Calculated properties

## Li4RhSnO6 (space group C2)
r2SCAN results
volume: 9.5 Å³/atom

## Rb3Ag(SeO4)2 (space group P-3m1)
r2SCAN results
volume: 17.5 Å³/atom